Calculated properties

| Formula | Space group | experiment | Theory | Result |
|---|---|---|---|---|
| CuGa₃P₂Se₂ | P4̄m2, no. 115 | - | r²SCAN+rVV10 | theoretical density 4.91 g cm⁻³; energy relative to competing phases 8 meV/atom; energy of cohesion 3.74 eV atom⁻¹ |
| L12 Cu₃Au | Pm3̄m, no. 221 | Cu3Au (fcc, Fm-3m): Young's modulus 114.74 GPa (polycrystal) | r2SCAN | shear elastic modulus 53 GPa; elastic modulus (E) 142 GPa |